Calculated properties

tetragonal PH4Br (space group P4/nmm, tetragonal), H_i^×, 48-atom cell; r2SCAN+D3(BJ) (remark: doubtful: differences from other cells or methods may come from unequal k-meshes, smearings or other settings); maximum site-projected spin moment 0.578 μB
rhombohedral ZrMoN2 (space group R-3, rhombohedral), Nb_Zr (site 2 of 2), 1 in 12; HSE; ΔE_sub 0.72 eV
tetragonal CaV2Ga4 (space group I4/mmm, tetragonal), (101) slab, 4.0 Å film; r²SCAN; surface energy σ 1.47 J/m²
Sr3ScRhO6 (space group R-3c), Ag substituting for Sr, 1 in 12; DD-PBE0 (remark: doubtful: the run may have ended in a false, metastable or unconverged electronic or spin state); calculated widest band gap in the vicinity of the Fermi level 3.444 eV; calculated HOMO-LUMO gap 0.000 eV
monoclinic BaMg2Sb2 (space group C2/c, monoclinic); HSEsol; calculated widest band gap in the vicinity of the Fermi level 1.608 eV; calculated HOMO-LUMO gap 1.608 eV
tetragonal Ba2AgZn4Al3 (space group P-4m2, tetragonal), Pb_Ag, 1 in 4; GGA-PBEsol; mean density of states in a window of roughly ±0.4 eV centred on EF 0.535 states/eV per atom
cubic Co4InO8 (space group F-43m, cubic), (001) slab, 12.2 Å film; BEEF-vdW (remark: doubtful: it includes the strain energy of another functional's geometry); surface energy σ 0.68 J/m²
AcAt3, (0001)-oriented slab, about 12 Å thick, with Br for the outermost At; sX-LDA; ionization potential 5.88 eV
triclinic Ca3IrSn3 (space group P-1, triclinic), Ca_i^×, 28-atom cell, from the pure elements; PET-OMat-S (machine-learned potential); energy of formation 1.08 eV
trigonal Zr3IrRh2Zn3 (space group P31m, trigonal), V_Rh^×, 27-atom cell; BLYP; mean density of states in a window of roughly ±0.4 eV centred on EF 0.757 states/eV per atom
cubic MgAg2In (space group Fm-3m, cubic), (110) slab, 4.7 Å film; PET-OMat-S (machine-learned potential); surface energy σ 0.60 J/m²
orthorhombic ordered Mo2.5W0.5Al4 (space group Amm2, orthorhombic); PET-MAD-S 1.6 (machine-learned potential); highest zone-center phonon frequency of the computed cell 351.9 cm⁻¹